First-principles data

* ordered Mg0.25Hg0.75Te [#215]: r2SCAN EPC constant λ at a p-type doping level of 0.1 holes/atom (r2SCAN) 0.30, Allen–Dynes log-average phonon frequency (0.1 holes/atom, r2SCAN) 4.9 meV, superconducting critical temperature T_c at a hole doping of 0.1 per atom (anisotropic theory, r2SCAN) 0.0 K, superconducting T_c at 0.1 holes/atom (r2SCAN) 0.0 K
* inverse spinel Zn2SnO4 [#74]: HSE06 net spin moment 0.00 Bohr magnetons per atom
* Ag2InGaTe2Se2 [#5]: Boltzmann equation in r2SCAN+rVV10 wave-like tunneling fraction of the lattice thermal conductivity at 300 K from r2SCAN with van der Waals corrections 19.36 %, lattice thermal conductivity anisotropy ratio κ_max/κ_min at 300 K (BTE, r2SCAN) 1.40, minimum over directions of the lattice thermal conductivity κ_l at 300 K from r2SCAN Boltzmann transport 0.48 W m-1 K-1, mean phonon Γ/ω (r2SCAN+vdW, 300 K) 6.5 %, BTE-calculated mean phonon thermal conductivity κ_ph at 300 K using the r²SCAN functional 0.57 W m-1 K-1
* chalcopyrite LiGaTe2: HSE06 with spin-orbit coupling where it matters, averaged at 300 K, over all directions HSE06 mean hole effective mass m_h* 0.52 mₑ
* CuGaSnS4 [#82]: HSE06 net spin moment 0.00 Bohr magnetons per atom
* Nb3GaN [Cmcm]: r2SCAN spread of the SC gap Δ(k) over the FS (r2SCAN, incl. any SOC correction) 37 %, r2SCAN London penetration depth λ_L in the clean limit, including any SOC correction 66 nm, ξ_0 (clean limit, r2SCAN + any SOC correction) 115 nm, λ⟨ω²⟩ (r2SCAN, with any SOC correction) 512 meV², logarithmic average phonon frequency ω_log in r2SCAN, including any spin-orbit correction 21.3 meV
* Na2MnCo2 [#71]: r2SCAN calculated energy band gap 0.00 eV
* Cu2MgSiSe3S [Cm], (001) surface: r2SCAN+rVV10 (remark: may be polar) surface energy σ 1.15 J m-2
* Al4CO4 [#36]: Boltzmann equation in r2SCAN wave-like tunneling fraction of the lattice thermal conductivity at 300 K from the Boltzmann transport equation with r2SCAN 0.55 %, lattice thermal conductivity anisotropy ratio κ_max/κ_min at 300 K (BTE, r2SCAN) 1.61, minimum over directions of the lattice thermal conductivity κ_l at 300 K from r2SCAN Boltzmann transport 37.01 W m-1 K-1, mean phonon Γ/ω at 300 K (r2SCAN BTE) 0.39 %, BTE-calculated mean phonon thermal conductivity κ_ph at 300 K using the r²SCAN functional 47.68 W m-1 K-1, isotropically averaged lattice contribution to the thermal conductivity for a crystallite size of 20 nm at 300 K (DFT, r2SCAN) 8.37 W m-1 K-1
* (201) TaV2N3 surface [#12]: r2SCAN E_vac − E_F 2.86 eV
* Sc2Ni3Be [#166], spin-orbit: if heavy: r2SCAN logarithmic average phonon frequency ω_log in r2SCAN, including any spin-orbit correction 20.4 meV, λ⟨ω²⟩ (r2SCAN, with any SOC correction) 228 meV²
* Ta2Mo [#139]: revTPSS formation energy per atom -0.15 eV atom⁻¹